At the PET-OMat-S+D3(BJ) (machine-learned potential) level, Mg8SeTe7 (space group Pmm2) shows a bulk modulus of 38 GPa.

According to HSE06, ZrIn6 (space group Fm-3m) has a bulk modulus of 59 GPa.

According to PBEsol, K2LiP (space group Cmcm) has a bulk modulus of 19 GPa.

According to MACE-MPA-0 (machine-learned potential), Ti2MoIr2CoAl2 (space group P-4m2) has a bulk modulus of 219 GPa.